Calculated properties

compound  symmetry  case  method  remark  result  experimental value
MgAl  P2/m  -  DFT (PBEsol)  -  density of states within about 0.4 eV of the Fermi energy 0.432 states/eV per atom  -
HfGeO4  P2/c  (001) surface, 4.9 Å film  PET-MAD-S 1.6 (machine-learned potential)  -  γ_surf 1.25 J m⁻²  -
B2 KCl  Pm-3m  (110) surface, 8.1 Å film  DFT (PBE)  -  IP 5.54 eV  KCl (Fm-3m): ionisation energy 8.72 eV (photoelectric threshold)
zinc-blende GaN  F-43m  (110) surface, 9.5 Å film  DFT (PBE)  doubtful: it includes the strain energy of another functional's geometry  γ_surf 2.01 J m⁻²  -